First-principles data

A Ti atom (bonded to 5 N at 2.00 to 2.19 Å and 1 F at 2.21 Å; bonded to the added F; in the electrode's outer plane) at F on O's site (2.0 Å into the monoclinic HfO2(010) from the electrode's outer plane) in a stack of metal-insulator-metal stack of monoclinic (010) HfO2 with (001) TiN electrodes and an additional oxygen dose of 3.7 × 10¹⁴ atoms/cm² was studied in r²SCAN ΔSCF (remark: atoms' shifts narrowly missed their lab check; one small model of the interface), where its core-level Ti 2p binding-energy shift (relative to the same atom without the defect) equals -0.41 eV.